According to r²SCAN+rVV10, K<sub>4</sub>GeSe<sub>4</sub> (P2<sub>1</sub>, #4) has a mass density of 3.21 g/cc, an energy above the lowest-energy combination of other phases of 42 meV atom⁻¹ and a cohesive energy of 3.21 eV atom⁻¹. Experimentally, K4GeSe4 (cubic) has a density of 3.155 g/cm³ (203 K, calculated from X-ray cell).

According to r2SCAN, the strontium cadmium chloride SrCd<sub>2</sub>Cl<sub>6</sub> (Pbcn, #60) has a mass density of 3.72 g/cc, an energy above the lowest-energy combination of other phases of 18 meV atom⁻¹ and a cohesive energy of 3.15 eV atom⁻¹.

According to r2SCAN, the Pt-Cu compound Pt<sub>2</sub>Cu (Pnma, #62) has a mass density of 17.67 g/cc, an energy above the lowest-energy combination of other phases of 27 meV atom⁻¹, a cohesive energy of 5.21 eV atom⁻¹ and a Fermi-level density of states of 0.75 per eV per atom.

At the r²SCAN+rVV10 level, Ga4PbSb2Te (I-42m) shows a mass density of 6.01 g/cc, an energy above the lowest-energy combination of other phases of 98 meV atom⁻¹ and a cohesive energy of 3.04 eV atom⁻¹.